Calculated properties

Task: estimate the DD-r2SCANH with spin-orbit coupling result for BaAgInSe3 in Cmcm, orthorhombic.
Answer: theoretical band gap 0.83 eV

Task: estimate the hybrid DFT (HSE06) result for Mg2CdS3 in Cmc21, orthorhombic.
Answer: theoretical band gap 3.75 eV

Q: What does hybrid DFT (HSE06) give for LiPdF6 in R-3, rhombohedral?
A: The theoretical band gap is 0.83 eV.

Q: What does hybrid DFT (HSE06) give for La4Y2Cu3P3O6 in Cmcm, orthorhombic?
A: The theoretical band gap is 1.16 eV.

Task: estimate the r2SCAN0 result for Sr16Hf15TeO48 in P1, triclinic.
Answer: theoretical band gap 4.85 eV

Q: What does hybrid DFT (HSE06) give for Zn4Ta2O9 in C2/c?
A: The theoretical band gap is 5.18 eV.

Q: What does hybrid DFT (HSE06) give for Na3Ni2O6 in C2/m, monoclinic?
A: The theoretical band gap is 0.00 eV.

Q: What does G0W0 with spin-orbit coupling give for Al5O6(AsO4) in P2/m?
A: The theoretical band gap is 6.96 eV.

Q: What does hybrid DFT (HSE06) give for Cr2Ti2V2O9 in P-3c1?
A: The theoretical band gap is 1.45 eV.

Q: What does hybrid DFT (HSE06) give for Ag2Hg4Ni3F30 in P-3, trigonal?
A: The theoretical band gap is 3.08 eV.

Q: What does hybrid DFT (HSE06) give for TlSmSe2 in R-3m, rhombohedral (remark: 4f levels left out)?
A: The theoretical band gap is 1.79 eV.

Q: What does hybrid DFT (HSE06) give for Pb17PdTi6O36 in Cm, monoclinic?
A: The theoretical band gap is 1.44 eV.

Task: estimate the hybrid DFT (HSE06) result for Ba12MoSn2SbP12 in P1, triclinic.
Answer: theoretical band gap 0.57 eV

Task: estimate the hybrid DFT (HSE06) result for β-Ga2O3 in C2/m.
Answer: theoretical band gap 4.13 eV
In the lab, Ga2O3 (C2/m) shows a band gap of 5.0 eV (β).

Q: What does hybrid DFT (HSE06) give for HfNb15V15WO80 in Pm, monoclinic?
A: The theoretical band gap is 3.23 eV.

Q: What does DFT (r2SCAN) give for Os5ZnAl7 in I4mm, tetragonal?
A: The theoretical band gap is 0.00 eV.